Calculated properties

formula, system, functional, remark, initial-state Zn 1s core-level shift (CLS) from the mean Zn binding energy in the defect-free film [eV], initial-state Zn 1s core-level binding energy shift relative to the same atom in the defect-free structure [eV]
a-InGaZnO4 cooled at a rate of 270 × 10¹² K/s, "Zn atom (bonded to 4 O; to 5 O without the defect; 3.82 Å from the defect) at an O vacancy (charge +2; the missing O was bonded to 1 In, 1 Ga and 1 Zn; nearest metals Zn at 2.1 Å, In at 2.5 Å, Ga at 3.0 Å, Ga at 3.1 Å and Ga at 3.5 Å)", DFT-r2SCAN, "not checked against measurements; a learned potential made the glass; without the cell's charged background, about 0.2 eV higher per unit of positive charge; with the core hole its sign may differ", 0.15, 0.39